First-principles data

- the gas-phase reaction Mo(MeCp)(CO)2(NO) + SiH(NH2)3 → MoH(CO)2(NO) + Si(NH2)3(cyclo[C(CH3)CHCHCHCH]), second reactant: a molecular model of a hydride on nitride; surface modeled: silicon nitride: ωB97M-V//ωB97X-D3(BJ) (remark: not checked against measurements; the saddle lies below the separated products; another of the model's groups binds in the highest saddle, which may lie too low) Δ‡H at 298 K (singlet PES, referenced to separated reactants) 153.5 kJ mol⁻¹
- monoclinic InAl7N8 in Cm, As atom occupying an In lattice site (AsIn), ordered alloy: r2SCAN r_min(As–N), charge state q = +2 1.82 Å, off-center distance of the As dopant, charge state +2 0.01 Å, r_min(As–N), charge state q = 0 1.92 Å, off-center distance of the As dopant, charge state 0 0.01 Å
- N at the Σ9 (221)[1-10] symmetric tilt grain boundary in fcc Rh, at interstitial sites, 4.62 atoms nm⁻² of solute: r2SCAN shortest N–Rh interatomic distance 2.01 Å, Bader charge of the N solute -0.82 e, additional expansion perpendicular to the boundary plane vs. the clean boundary 0.20 Å
- amorphous phase of InGaZnO4 (270 K/ps quench), Zn atom (bonded to 4 O; 2.44 Å from the defect) at interstitial H (charge -1; as a hydroxyl; nearest metals Zn at 2.4 Å, Zn at 2.4 Å, In at 2.5 Å, Ga at 2.6 Å and In at 2.6 Å): r2SCAN (remark: such values missed their lab check; a learned potential made the glass; metals trap two of the electrons, and in HSE06 such forms are almost never as stable as charge +1) ⁶⁷Zn quadrupolar coupling constant C_Q -20.0 MHz, electric field gradient asymmetry parameter 0.88
- Cu native-oxide surrogate, Cu2O(100) with 5.6 bridging OH per square nanometer, reaction Mo(C6H6)2 → Mo(C6H6)* + C6H6, 1.43 nm² supercell: optB88-vdW//r²SCAN+rVV10 (remark: not checked against measurements; a structure isn't fully relaxed) reaction energy between isolated reactants and isolated products 0.18 eV, energy of the separated products relative to the separated reactants, with surface annealing -0.09 eV
- aqueous-phase process Si(OH)(NH2)2(NHSiH3) + H2SO4 → SiH3(NH2) + Si(OH)(NH2)2(OS(O)2(OH)), pure water as a continuum only, non-dissociated solutes at 1 mol/L: PBE0-D3(BJ)/SMD//B3LYP-D4 (remark: checked against only a few measurements) Δ_rG(25 °C) -103.0 kJ mol⁻¹
- Si3Ge (P-4m2) with As on 2.08% of the Si sites (7.5×10²⁰ cm⁻³), ordered alloy, periodic array of neutral dopants, site beside 2 Si and 2 Ge, at the undoped r2SCAN lattice, site symmetry mm2, no spin-orbit coupling: r2SCAN (remark: the same calculation in HSE06 missed its lab check; another form is close in energy, and other methods may prefer it) calculated ΔE_g (undoped host, same electron density, jellium background) -0.001 eV
- cyclo[CH2CHCHCHCHCH](ads) on Ru(0001): rev-vdW-DF2 nearest surface Ru distance from adsorbate C 2.14 Å, longest C-C bond length in the adsorbate 1.51 Å
- polar orthorhombic (Pca21) Hf0.5Zr0.5O2 with Ba on 3.12% of the cation sites and compensating vacancies on 1.56% of the O sites, (111) film at -2% biaxial strain, one quasi-random Zr16Hf15BaO63 cell: HSE06 on r²SCAN+rVV10 geometries (remark: not checked against measurements) calculated VBM–CBM gap (counting any defect levels) 5.41 eV
- polar orthorhombic ZrO2 (space group Pca2_1) with 12.5% of the cations replaced by Ta and 6.25% of the anions replaced by N, cell and ions relaxed to zero stress, single Zr28Ta4O60N4 SQS cell: r²SCAN+rVV10 effective CN of N 3.6, mean bond distance of N to its bonded neighbours 2.106 Å
- the reaction CH2C* → CH2* + C* on Si-terminated ZrSi2(021) (axes c < a < b): RPBE//rev-vdW-DF2 (remark: not checked against measurements) reaction energy for separately adsorbed reactants and products -0.34 eV
- ZrO2 in P42/nmc, Al on Zr's site, with the pure elements as reservoirs: rev-vdW-DF2 with HSE06 band edges (remark: not checked against measurements) E_form (E_F at midgap) 2.77 eV, most stable charge state with the Fermi level at midgap -1 e